Computed values

With DFT-r2SCAN, we obtain for (La, P):Hf0.5Zr0.5O2, antipolar orthorhombic Pbca, La/(all cations) = 3.12%, P/(all cations) = 3.12% (fully relaxed, single Hf15Zr15LaPO64 SQS) (remark: not checked against measurements) an energy relative to the polar orthorhombic Pca2_1 phase of 9.3 meV per formula unit.

With DFT-r2SCAN, we obtain for (Ba, Ta):HfO2, antipolar orthorhombic Pbca, Ba/(all cations) = 3.12%, Ta/(all cations) = 6.25% (fully relaxed, single Hf29Ta2BaO64 SQS) (remark: not checked against measurements) an energy relative to the polar orthorhombic Pca2_1 phase of -16.0 meV per formula unit.

Calculations on HfO2 with the monoclinic P21/c structure and dual cation substitution by Mg (6.25%) and Mo (6.25%) (fully relaxed, single Hf28Mg2Mo2O64 SQS) with DFT (LDA) (remark: not checked against measurements) yield an energy relative to the polar orthorhombic Pca2_1 phase of -42.4 meV per formula unit.

Calculations on tetragonal (P42/nmc) HfO2 with Ca on 3.12% of the cation sites and Nb on 6.25% of the cation sites (stress-free, one quasi-random Hf29Nb2CaO64 cell) with HSE06 on r2SCAN+rVV10 geometries (remark: the same calculation in r2SCAN+rVV10 missed its lab check; the tetragonal cell is distorted, and is tetragonal only on average) yield an energy relative to the polar orthorhombic Pca2_1 phase of 45.3 meV per formula unit.

Calculations on vacancy-compensated Cr-doped HfO2 (monoclinic, P21/c) with 12.5% Cr on cation sites and 3.12% vacancies on O sites (fully relaxed, single Hf28Cr4O62 SQS) with DFT (LDA) (remark: not checked against measurements) yield an energy relative to the polar orthorhombic Pca2_1 phase of -52.5 meV per formula unit.

With DFT-r2SCAN, we obtain for antipolar orthorhombic (Pbca) Hf0.5Zr0.5O2 with S on 1.56% of the anion sites (fully relaxed, single Hf16Zr16O63S SQS) (remark: not checked against measurements) an energy relative to the polar orthorhombic Pca2_1 phase of -15.1 meV per formula unit.

Calculations on tetragonal P42/nmc HfO2 with Gd substituting 12.5% of the cation sites and F substituting 6.25% of the anion sites (fully relaxed, single Hf28Gd4O60F4 SQS) with DFT (LDA) (remark: the same calculation in r2SCAN+rVV10 missed its lab check; the tetragonal cell is distorted, and is tetragonal only on average) yield an energy relative to the polar orthorhombic Pca2_1 phase of 22.8 meV per formula unit.

Calculations on vacancy-compensated Eu-doped HfO2 (monoclinic, P21/c) with 6.25% Eu on cation sites and 1.56% vacancies on O sites (fully relaxed, single Hf30Eu2O63 SQS) with HSE06 on r2SCAN+rVV10 geometries (remark: not checked against measurements) yield an energy relative to the polar orthorhombic Pca2_1 phase of -58.0 meV per formula unit.

With HSE06 on r2SCAN+rVV10 geometries, we obtain for antipolar orthorhombic (Pbca) Hf0.5Zr0.5O2 with Mg on 6.25% of the cation sites and Ta on 12.5% of the cation sites (stress-free, one quasi-random Hf13Zr13Ta4Mg2O64 cell) (remark: not checked against measurements) an energy relative to the polar orthorhombic Pca2_1 phase of -4.3 meV per formula unit.

With HSE06 on r2SCAN+rVV10 geometries, we obtain for (Si, Ce):Hf0.5Zr0.5O2, antipolar orthorhombic Pbca, Si/(all cations) = 6.25%, Ce/(all cations) = 6.25% (fully relaxed, single Hf14Zr14Si2Ce2O64 SQS) (remark: not checked against measurements) an energy relative to the polar orthorhombic Pca2_1 phase of 26.1 meV per formula unit.

Calculations on ZrO2 with the monoclinic P21/c structure and dual cation substitution by Y (9.38%) and V (9.38%) (fully relaxed, single Zr26Y3V3O64 SQS) with DFT-PBEsol (remark: not checked against measurements; the polar phase is strongly distorted) yield an energy relative to the polar orthorhombic Pca2_1 phase of -22.4 meV per formula unit.

With DFT-PBEsol, we obtain for vacancy-compensated Tb-doped Hf0.5Zr0.5O2 (monoclinic, P21/c) with 6.25% Tb on cation sites and 1.56% vacancies on O sites (fully relaxed, single Hf15Zr15Tb2O63 SQS) (remark: not checked against measurements) an energy relative to the polar orthorhombic Pca2_1 phase of -44.7 meV per formula unit.

Calculations on monoclinic (P21/c) ZrO2 with Ge on 3.12% of the cation sites and Ti on 3.12% of the cation sites (stress-free, one quasi-random Zr30GeTiO64 cell) with DFT-PBEsol (remark: not checked against measurements) yield an energy relative to the polar orthorhombic Pca2_1 phase of -51.2 meV per formula unit.

Calculations on monoclinic (P21/c) ZrO2 with La on 6.25% of cation sites and F on 3.12% of anion sites (fully relaxed, single Zr30La2O62F2 SQS) with DFT (LDA) (remark: not checked against measurements) yield an energy relative to the polar orthorhombic Pca2_1 phase of -19.2 meV per formula unit.

Calculations on Sc/V co-doped tetragonal Hf0.5Zr0.5O2 (P42/nmc) with 9.38% Sc and 9.38% V on the cation sites (fully relaxed, single Hf13Zr13Sc3V3O64 SQS) with DFT-PBEsol (remark: the same calculation in r2SCAN+rVV10 missed its lab check) yield an energy relative to the polar orthorhombic Pca2_1 phase of -13.0 meV per formula unit.

Calculations on Hf0.5Zr0.5O2 with the monoclinic P21/c structure and dual cation substitution by Al (6.25%) and W (3.12%) (fully relaxed, single Zr15Hf14Al2WO64 SQS) with DFT (LDA) (remark: not checked against measurements) yield an energy relative to the polar orthorhombic Pca2_1 phase of -38.2 meV per formula unit.

With DFT (LDA), we obtain for antipolar orthorhombic (Pbca) Hf0.5Zr0.5O2 with Se on 3.12% of the anion sites (fully relaxed, single Hf16Zr16O62Se2 SQS) (remark: not checked against measurements) an energy relative to the polar orthorhombic Pca2_1 phase of -18.8 meV per formula unit.

Calculations on antipolar orthorhombic Pbca Hf0.25Zr0.75O2 with a lanthanum cation fraction of 6.25% and a compensating oxygen-vacancy concentration of 1.56% of O sites (fully relaxed, single Zr23Hf7La2O63 SQS) with DFT (LDA) (remark: not checked against measurements) yield an energy relative to the polar orthorhombic Pca2_1 phase of -8.2 meV per formula unit.

Calculations on Hf0.75Zr0.25O2:Ti (6.25 cat%) in the monoclinic P21/c phase (fully relaxed, single Hf23Zr7Ti2O64 SQS) with DFT-PBEsol (remark: not checked against measurements) yield an energy relative to the polar orthorhombic Pca2_1 phase of -63.0 meV per formula unit.

Calculations on Sc/Mo co-doped tetragonal ZrO2 (P42/nmc) with 6.25% Sc and 3.12% Mo on the cation sites (fully relaxed, single Zr29Sc2MoO64 SQS) with DFT-r2SCAN (remark: the same calculation in r2SCAN+rVV10 missed its lab check) yield an energy relative to the polar orthorhombic Pca2_1 phase of 17.4 meV per formula unit.

Calculations on Ba/Mo co-doped tetragonal HfO2 (P42/nmc) with 3.12% Ba and 3.12% Mo on the cation sites (fully relaxed, single Hf30BaMoO64 SQS) with r2SCAN+rVV10 (remark: this method missed its lab check) yield an energy relative to the polar orthorhombic Pca2_1 phase of 37.7 meV per formula unit.

Calculations on Ho-doped, O-deficient tetragonal HfO2 (P42/nmc) with Ho on 12.5% of cation sites and compensating vacancies on 3.12% of O sites (fully relaxed, single Hf28Ho4O62 SQS) with HSE06 on r2SCAN+rVV10 geometries (remark: the same calculation in r2SCAN+rVV10 missed its lab check; the tetragonal cell is distorted, and is tetragonal only on average) yield an energy relative to the polar orthorhombic Pca2_1 phase of -7.4 meV per formula unit.

With DFT-r2SCAN, we obtain for Hf0.5Zr0.5O2 with the monoclinic P21/c structure and dual cation substitution by Y (6.25%) and W (3.12%) (fully relaxed, single Zr15Hf14Y2WO64 SQS) (remark: not checked against measurements) an energy relative to the polar orthorhombic Pca2_1 phase of -46.7 meV per formula unit.

Calculations on monoclinic (P21/c) HfO2 with Se on 3.12% of the anion sites (stress-free, Hf32O62Se2 cell) with DFT (LDA) (remark: not checked against measurements) yield an energy relative to the polar orthorhombic Pca2_1 phase of -59.3 meV per formula unit.